DFT results

## first transition state in the aqueous cleavage of the Si-F bond of Si(OSiH3)(OH)2-F (a cluster model of fluorinated SiO2) by acid hydrolysis with H3O⁺, 3 further explicit waters, etchant at 1 mol/L, associative path; at this point: Si-O forms
B3LYP-D4/C-PCM results
Si-F distance (bond to the leaving group): 1.643 Å
magnitude of the imaginary frequency: 151 cm-1
Si-O distance (forming bond): 2.285 Å
angle between the forming bond and the bond to the leaving group: 178 degrees